DFT results

Compound, Space group, Case, Functional, Remark, Result
IrAl, Pm-3m, "(111) surface, 15.5 Å slab, relaxed in the 1×1 cell, cut between atomic planes 0.86 Å apart, with Al outermost on one side and Ir on the other, on the side cut with Al outermost, for the Al atom 1.45 Å below the outermost atom", r²SCAN, r2SCAN probably overstates the clean faces' magnetism, outward relaxation relative to the bulk-terminated position 0.20 angstrom; in-plane displacement from the bulk position 0.00 angstrom; Bader effective charge Q 2.12 e; d_min(Al-Ir) 2.51 angstrom
cubic BeTe (100) surface, F-43m, "19.8 Å slab, relaxed in the 1×1 cell, cut between atomic planes 1.42 Å apart, with Be outermost on one side and Te on the other, on the side cut with Be outermost, for the Be atom 0.57 Å below the outermost atom", r²SCAN, "the clean faces are a reconstruction, which may need heat to form; may depend on the slab's thickness", outward relaxation relative to the bulk-terminated position -1.76 angstrom; in-plane displacement from the bulk position 1.39 angstrom; Bader effective charge Q 1.21 e; nearest-neighbor Be-Be distance 2.327 angstrom
cubic BaZrO3 (110) surface, Pm-3m, "cubic perovskite structure, 17.8 Å slab, relaxed in the 1×1 cell, a cut that shares one atomic plane's atoms between the two sides, with O outermost on both sides, for the Zr atom 1.08 Å below the outermost atom", r²SCAN, -, outward relaxation relative to the bulk-terminated position -0.05 angstrom; in-plane displacement from the bulk position 0.19 angstrom; Bader effective charge Q 2.51 e; d_min(Zr-O) 1.92 angstrom
IrO2, P42/mnm, "(110) surface, rutile-type structure, 15.9 Å slab, relaxed in the 1×1 cell, cut between atomic planes 0.74 Å apart, with O outermost on both sides, for the Ir atom 1.25 Å below the outermost atom", r²SCAN, may be of another magnetic state, outward relaxation relative to the bulk-terminated position -0.05 angstrom; in-plane displacement from the bulk position 0.00 angstrom; Bader effective charge Q 1.63 e; d_min(Ir-O) 1.915 angstrom
cubic Pt, Fm-3m, "open [11-2] step on the (111) surface, unreconstructed, one layer high, from the vicinal (465) surface with terraces 13.8 Å wide, for the Pt atom with 8 neighbours within 3.32 Å", PBEsol, -, atomic shift from the bulk-truncated position perpendicular to the vicinal plane (positive toward the vacuum) -0.13 angstrom; average bond length change relative to bulk -1.2 %; εd − EF (occupied states only) -2.71 eV
tetragonal BaTiO3 (101) surface, P4mm, "tetragonal perovskite structure, 17.2 Å slab, relaxed in the 1×1 cell, cut between atomic planes 0.05 Å apart, with O outermost on both sides, on one of the slab's two faces, for the Ba atom 1.06 Å below the outermost atom", r²SCAN, "in r2SCAN the structure is unstable, or nearly so, even before it's strained; may depend on the slab's thickness", "outward relaxation relative to the bulk-terminated position 0.08 angstrom; parallel (in-plane) displacement relative to the bulk-terminated site, smallest of its 2 distinct values 0.16 angstrom; in-plane shift from the bulk-terminated position, upper of its 2 distinct values 0.21 angstrom; Bader effective charge Q 1.59 e; d_min(Ba-O) 2.652 angstrom"
hexagonal TaSi2 (0001) surface, P6222, "C40 structure, 19.7 Å slab, relaxed in the 1×1 cell, cut between atomic planes 2.19 Å apart, with Ta and Si outermost on both sides, for the Si atom 2.25 Å below the outermost atom", r²SCAN, -, outward relaxation relative to the bulk-terminated position 0.02 angstrom; in-plane displacement from the bulk position 0.02 angstrom; Bader effective charge Q -0.46 e; d_min(Si-Ta) 2.518 angstrom
tetragonal TiAl3 (101) surface, I4/mmm, "D022 structure, 17.4 Å slab, relaxed in the 1×1 cell, cut between atomic planes 0.87 Å apart, with Al outermost on both sides, on one of the slab's two faces, for the Al atom 0.71 Å below the outermost atom", r²SCAN, r2SCAN probably overstates the clean faces' magnetism, outward relaxation relative to the bulk-terminated position 0.01 angstrom; in-plane displacement from the bulk position 0.11 angstrom; Bader effective charge Q -0.15 e; nearest-neighbor Al-Al distance 2.629 angstrom; atomic moment μat 0.00 μB
BP, F-43m, "(100) surface, 18.1 Å slab, relaxed in the 1×1 cell, cut between atomic planes 1.13 Å apart, with P outermost on one side and B on the other, on the side cut with B outermost, for the B atom 2.09 Å below the outermost atom", r²SCAN, may depend on the slab's thickness, outward relaxation relative to the bulk-terminated position -0.02 angstrom; in-plane displacement from the bulk position 0.07 angstrom; Bader effective charge Q 0.44 e; nearest-neighbor B-B distance 1.74 angstrom
TaN, P-6m2, "(10-11) surface, WC-type structure, 17.2 Å slab, relaxed in the 1×1 cell, cut between atomic planes 1.59 Å apart, with Ta outermost on one side and N on the other, on the side cut with Ta outermost, for the outermost Ta atom", r²SCAN, r2SCAN probably overstates the clean faces' magnetism, outward relaxation relative to the bulk-terminated position -0.06 angstrom; in-plane displacement from the bulk position 0.01 angstrom; Bader effective charge Q 1.34 e; d_min(Ta-N) 2.143 angstrom; atomic moment μat 0.40 μB
orthorhombic Mo2C (010) surface, Pbcn, "ζ-Fe2N-type structure, axes a < c < b, 18.2 Å slab, relaxed in the 1×1 cell, cut between atomic planes 1.54 Å apart, with Mo and C outermost on both sides, for the Mo atom 1.49 Å below the outermost atom", r²SCAN, r2SCAN probably overstates the clean faces' magnetism, outward relaxation relative to the bulk-terminated position 0.05 angstrom; in-plane displacement from the bulk position 0.06 angstrom; Bader effective charge Q 0.78 e; d_min(Mo-C) 2.122 angstrom
cubic AlSb (110) surface, F-43m, "19.7 Å slab, relaxed in the 1×1 cell, cut between atomic planes 2.18 Å apart, with Al and Sb outermost on both sides, for the Al atom 0.79 Å below the outermost atom", r²SCAN, -, outward relaxation relative to the bulk-terminated position -0.54 angstrom; in-plane displacement from the bulk position 0.47 angstrom; Bader effective charge Q 1.56 e; d_min(Al-Sb) 2.642 angstrom
monoclinic Ga2O3 (010) surface, C2/m, "β-gallia-type structure, axes b < c < a, β = 104°, 13.7 Å slab, relaxed in the 1×1 cell, a cut that shares one atomic plane's atoms between the two sides, with Ga and O outermost on both sides, for the Ga atom 0.60 Å below the outermost atom", r²SCAN, "a lower structure may be missing; may depend on the slab's thickness; the clean faces are a reconstruction, which may need heat to form", outward relaxation relative to the bulk-terminated position -0.44 angstrom; in-plane displacement from the bulk position 1.39 angstrom; Bader effective charge Q 1.92 e; d_min(Ga-O) 1.82 angstrom
trigonal SiO2 (10-10) surface, P3121, "α-quartz structure, 17.0 Å slab, relaxed in the 1×1 cell, a corrugated cut whose sides interlock by 1.15 Å, with O outermost on both sides, on one of the slab's two faces, for the O atom 1.16 Å below the outermost atom", r²SCAN, "the slab may have begun to change phase, so it may depend on the thickness; may depend on the slab's thickness", outward relaxation relative to the bulk-terminated position -0.64 angstrom; in-plane displacement from the bulk position 0.60 angstrom; Bader effective charge Q -1.63 e; d_min(O-Si) 1.626 angstrom
trigonal Ni2Al3 (10-10) surface, P-3m1, "D513 structure, 17.3 Å slab, relaxed in the 1×1 cell, cut between atomic planes 1.16 Å apart, with Al outermost on one side and Ni and Al on the other, on the side cut with Al outermost, for the outermost Al atom", r²SCAN, -, outward relaxation relative to the bulk-terminated position -0.07 angstrom; in-plane displacement from the bulk position 0.31 angstrom; Bader effective charge Q 1.26 e; d_min(Al-Ni) 2.289 angstrom
orthorhombic PtSi (101) surface, Pnma, "MnP-type structure, axes b < a < c, 16.3 Å slab, relaxed in the 1×1 cell, cut between atomic planes 0.78 Å apart, with Si outermost on both sides, for the Pt atom 0.63 Å below the outermost atom", r²SCAN, "in r2SCAN the structure is unstable, or nearly so, even before it's strained", outward relaxation relative to the bulk-terminated position -0.03 angstrom; in-plane displacement from the bulk position 0.08 angstrom; Bader effective charge Q -1.08 e; d_min(Pt-Si) 2.346 angstrom
orthorhombic Rh2Si (001) surface, Pnma, "Co2Si-type structure, axes b < a < c, 22.1 Å slab, relaxed in the 1×1 cell, cut between atomic planes 0.80 Å apart, with Rh outermost on both sides, for the Si atom 2.00 Å below the outermost atom", r²SCAN, r2SCAN probably overstates the clean faces' magnetism, outward relaxation relative to the bulk-terminated position 0.06 angstrom; in-plane displacement from the bulk position 0.00 angstrom; Bader effective charge Q 1.22 e; d_min(Si-Rh) 2.342 angstrom
CuAl2, I4/mcm, "(101) surface, C16 structure, 18.7 Å slab, relaxed in the 1×1 cell, cut between atomic planes 1.20 Å apart, with Al outermost on both sides, for the outermost Al atom", r²SCAN, -, outward relaxation relative to the bulk-terminated position -0.14 angstrom; in-plane displacement from the bulk position 0.55 angstrom; Bader effective charge Q 1.00 e; d_min(Al-Cu) 2.436 angstrom
cubic TiN, Fm-3m, "close-packed A-type ledge, whose riser is a square microfacet, on the (111) face (titanium termination), unreconstructed, one layer high, from the vicinal (335) surface with terraces 9.5 Å wide, second lowest-energy edge termination in PBEsol at midway chemical potentials, whose least coordinated atom is Ti with 3 neighbours, with 0.33 more N atoms per period than the crystal and its terraces would have, mean over the Ti atoms with 3 neighbours within 2.53 Å", PBEsol, -, atomic shift from the bulk-truncated position perpendicular to the vicinal plane (positive toward the vacuum) -0.13 angstrom; average bond length change relative to bulk -4.5 %; εd − EF (occupied states only) -2.56 eV
cubic Ir, Fm-3m, "single B-step kink (close-packed step, triangular microfacet) on (111), unreconstructed, from the vicinal (17 19 9) surface with kinks 12.2 Å apart and terraces 7.8 Å wide, mean over the Ir atoms with 9 neighbours within 3.25 Å", PBEsol, -, atomic shift from the bulk-truncated position perpendicular to the vicinal plane (positive toward the vacuum) -0.06 angstrom; average bond length change relative to bulk -1.2 %; εd − EF (occupied states only) -3.27 eV
cubic NiGa (111) surface, Pm-3m, "16.6 Å slab, relaxed in the 1×1 cell, cut between atomic planes 0.83 Å apart, with Ga outermost on one side and Ni on the other, on the side cut with Ni outermost, for the Ga atom 2.26 Å below the outermost atom", r²SCAN, -, outward relaxation relative to the bulk-terminated position -0.07 angstrom; in-plane displacement from the bulk position 0.00 angstrom; Bader effective charge Q 0.36 e; d_min(Ga-Ni) 2.262 angstrom
Rh, Fm-3m, "step along [1-10] on the (110) surface, unreconstructed, one layer high, from the vicinal (3 3 -1) surface with terraces 5.7 Å wide, for the Rh atom with 11 neighbours within 3.20 Å", PBEsol, -, atomic shift from the bulk-truncated position perpendicular to the vicinal plane (positive toward the vacuum) 0.03 angstrom; average bond length change relative to bulk -0.3 %; εd − EF (occupied states only) -2.96 eV